Formula; Space group; System; Theory; Specific surface energy [J/m²]
(0 1 0) monoclinic In5P4Sb surface; Cm; 8.5 Å slab; r2SCAN meta-GGA; 0.60
(1 1 1) cubic Pt6Cr2B surface; Fm-3m; 13.8 Å slab; r2SCAN meta-GGA; 1.75